orthorhombic URb₂F₆ (Cmcm) by r2SCAN+U => formation energy -3.64 eV per atom
silinaite (NaLiSi₂O₅·2H₂O) by r2SCAN => formation energy -2.09 eV per atom
monoclinic Au₃BiO₆ (C2/m) by r2SCAN => formation energy -0.46 eV per atom
monoclinic AlSO₄F (C2/c) by r2SCAN => formation energy -2.37 eV per atom
monoclinic SiAsS₃ (C2/m) by r2SCAN+rVV10 => formation energy -0.42 eV per atom
monoclinic SnTiSr₂O₆ (C2/m) by r2SCAN => formation energy -2.96 eV per atom
orthorhombic Y₂S₃ (Pnma) by r2SCAN => formation energy -2.39 eV per atom [measured: Y2S3 (P21/m): formation enthalpy = -1180 kJ/mol, or -2.446 eV/atom (298 K)]
Ba2AgF8 (Immm) by r2SCAN => formation energy -2.74 eV per atom